compound; system; method; remark; result
the reaction Al(Me-amd)Cl* → AlCl* + Me-amd* on Al/Cu-terminated θ-CuAl2(101); Me-amd: N,N'-dimethylacetamidinate; optB88-vdW//rev-vdW-DF2; this method puts whole depositions too far uphill; ΔE of reaction with adsorbates at infinite separation 0.36 eV
reaction Mo((CH3)3CN)2(N(CH3)2)2* → Mo((CH3)3CN)(N(CH3)2)2* + (CH3)3CN* on Mo/Si-terminated tetragonal MoSi2(110); -; rev-vdW-DF2; this method puts whole depositions too far uphill; ΔE of reaction with adsorbates at infinite separation -1.88 eV
HCOOH(ads) → CHOH(ads) + O(ads) on acetylacetonate-covered Ir(111) (1.9 ligands/nm²); 1.61 nm² cell, acac: acetylacetonate; rev-vdW-DF2; not checked against measurements; ΔE of reaction with adsorbates at infinite separation 0.11 eV
fluorinated α-Al2O3(0001) with 10.2 F/nm²; "ligand transfer F* + TiCl4 → Cl* + TiFCl3, which hands Cl to a top Al atom (originally bonded to 2 O and 2 F; already with 2 Cl in place of as many F), 1.37 nm² cell"; rev-vdW-DF2//r2SCAN+rVV10; "not checked against measurements; the ligand ends on another atom; the starting surface has a lower form"; ΔE (separated reactants → separated products) 0.00 eV
CH3CH2I* dissociation to CH3CHI* and H* on the PhEt-covered Ru(0001) surface (1.3 PhEt/nm²); 1.59 nm² cell, PhEt: ethylbenzene; optB88-vdW//rev-vdW-DF2; "not checked against measurements; an adsorbed state may be short-lived"; ΔE of reaction with adsorbates at infinite separation 1.43 eV
otherwise clean Ge(001)-2×1, strained by −3.0% in its plane; "reaction SiH2* → SiH* + H* (decomposition of an adsorbed fragment; the group's H moves to a surface Ge atom that is bonded to its site) bridging neighbouring atoms of two dimers in one row (Ge and Ge), 2.41 nm² cell"; rev-vdW-DF2//r2SCAN+rVV10; not checked against measurements; reaction energy for forming the product at the most favorable site found -0.07 eV
Ni(CO)3* dissociation to Ni(CO)2* + CO* on NiAl(100)-Al; -; RPBE//rev-vdW-DF2; this method puts whole depositions too far uphill; ΔE of reaction with adsorbates at infinite separation -1.16 eV
hydrogenated amorphous silicon, with 10% H (modelled as H12Si108); reaction Si-Si + HBr → Si-Br + H-Si of one molecule with one Si-Si bond, at one 2.43 Å bond picked for a low product, with the attacked Si bonded to 4 Si, and the leaving Si to 4 Si at angles of 62°, 91° and 119° to the bond; PBE0-D3(BJ) on r2SCAN+rVV10 geometries; "the same calculation in r2SCAN+rVV10 missed its lab check on reaction energies; a learned potential made the glass; some cells of the glass have a lower form; the molecule falls apart with no barrier"; E(product) − E(empty glass) − E(free molecule) -1.94 eV
β-Si3N4(0001) passivated by 6.0 NH2 and 6.0 NH per nm²; etch step (*N)2(*NH)SiF + HF(g) + NH3(g) → (*N)(*NH)SiF2 + *NH + NH3(g) (HF breaking the Si-N back bond (to *N), with NH3 as the proton's relay), 1.50 nm² cell; RPBE//r2SCAN+rVV10; not checked against measurements; "ΔE (separated reactants → separated products) 0.89 eV; ΔE_rxn (separated reactants → separated products, most favourable site found) 0.22 eV; final-state energy before desorption, relative to the separated reactants 0.86 eV"
hydroxylated wurtzite ZnO(0001) surface with a bridging OH density of 5.6 nm⁻²; reaction OH* + phenol → OPh* + H2O (surface group's replacement), 1.08 nm² cell; r2SCAN+rVV10; "not checked against measurements; the polar slab has an unscreened field; the product isn't quite the equation's"; "energy of the separated products relative to the separated reactants -0.45 eV; product-complex energy relative to the separated reactants (products adsorbed, not yet desorbed) -1.86 eV; E_des of the gaseous product 1.41 eV"
CO2* → CO* + O* elementary reaction on Al-terminated RuAl ((100) facet) with a CO precoverage of 11.2 per nm²; 1.07 nm² cell; RPBE//rev-vdW-DF2; "not checked against measurements; an adsorbed state may be short-lived; the layer rearranges into a higher form than its reference, and a lower one may exist"; ΔE of reaction with adsorbates at infinite separation 1.48 eV
reaction Co(CH3NC(CH3)NCH2)* → Co* + CH3NC(CH3)NCH2* on Co/Si-terminated CoSi2(110); -; optB88-vdW//rev-vdW-DF2; this method puts whole depositions too far uphill; ΔE of reaction with adsorbates at infinite separation -0.71 eV
splitting of chemisorbed Al(C2H5)F2 into adsorbed Al(C2H5)F and a fluorine adatom on Al-terminated Ni2Al3(10-11); -; RPBE//rev-vdW-DF2; this method puts whole depositions too far uphill; ΔE of reaction with adsorbates at infinite separation 0.34 eV
the reaction SiHCl3* → SiHCl2* + Cl* on Si-terminated NiSi2(111) precovered with 5.2 CH2CHCH2 per nm²; 1.15 nm² cell; r2SCAN+rVV10//rev-vdW-DF2; "not checked against measurements; the surface itself rearranges; the layer has a lower arrangement that the search missed; the search may have missed a lower arrangement of the layer"; ΔE of reaction with adsorbates at infinite separation 0.04 eV
the reaction Si3H8* → SiH3SiHSiH3* + H* on Co/Si-terminated CoSi(100) precovered with 1.9 (Cp) per nm²; 1.56 nm² cell; RPBE//rev-vdW-DF2; "not checked against measurements; an adsorbate has partly split; an adsorbed state may be short-lived; it may split as it lands"; ΔE of reaction with adsorbates at infinite separation -0.53 eV
elementary step *CH3N(CH3)CHC(CH2)O → *CH3N(CH2)CHC(CH2)O + *H on the Ni/Si-terminated (010) facet of NiSi in the cell setting with b < a < c; -; RPBE//rev-vdW-DF2; not checked against measurements; ΔE of reaction with adsorbates at infinite separation -0.38 eV
CH3CH2C(a) → CH3CHC(a) + H(a) on the Rh(100) facet; -; rev-vdW-DF2; not checked against measurements; ΔE of reaction with adsorbates at infinite separation 0.04 eV
the reaction SiH3SiH2SiH2* → SiH3SiH2* + SiH2* on Si/Ti-terminated Ti5Si3(0001); -; r2SCAN+rVV10//rev-vdW-DF2; "not checked against measurements; run without spin, with rev-vdW-DF2's change with spin added; the program warned about an electronic state; an adsorbate has partly split"; ΔE of reaction with adsorbates at infinite separation -0.81 eV
H-covered Ge(001)-2×1; reaction Cl(g) + H* → HCl(g) (abstraction by a radical) at a surface Ge atom, 2.56 nm² cell; rev-vdW-DF2//r2SCAN+rVV10; "not checked against measurements; the path is probably at a poor site"; "energy of the separated products relative to the separated reactants -1.54 eV; product-complex energy relative to the separated reactants (products adsorbed, not yet desorbed) -1.76 eV; E_des of the gaseous product 0.21 eV"
reaction TiO(CH3CH(CH3)O)3* → TiO(CH3CH(CH3)O)2* + CH3CH(CH3)O* on N/Ti-terminated TiN(100); -; rev-vdW-DF2; this method puts whole depositions too far uphill; ΔE of reaction with adsorbates at infinite separation 0.92 eV
decomposition of CH2NH* to CH2* + NH* on D0₂₃-structured (I4/mmm) ZrAl3(110) with Al termination; -; optB88-vdW//rev-vdW-DF2; not checked against measurements; ΔE of reaction with adsorbates at infinite separation -1.39 eV
(2×1)-reconstructed Si0.5Ge0.5(100) surface with each dimer atom terminated by one hydrogen atom; etch step (*Ge)2(*SiH)Ge• + ClF3(g) → (*Ge)2(*SiH)GeF + ClF2(g) (the dangling bond taking F from ClF3), 1.22 nm² cell; RPBE//r2SCAN+rVV10; "not checked against measurements; a structure isn't fully relaxed; one random arrangement of the alloy; other bonds change too"; "ΔE_rxn with reactants and products at infinite separation -2.67 eV; desorption energy of the gas-phase product 1.80 eV"
the reaction HfHNCl* → HfHCl* + N* on Hf/N-terminated HfN(100); -; optB88-vdW//rev-vdW-DF2; this method puts whole depositions too far uphill; ΔE of reaction with adsorbates at infinite separation 2.47 eV
bond scission step c-[C(CH3)(SiI)CHCHCHCH]* → c-[C(CH3)(Si)CHCHCHCH]* + I* on the Sc/Si termination of ScSi(010) (lattice constants c < a < b); -; optB88-vdW//rev-vdW-DF2; not checked against measurements; ΔE of reaction with adsorbates at infinite separation -2.54 eV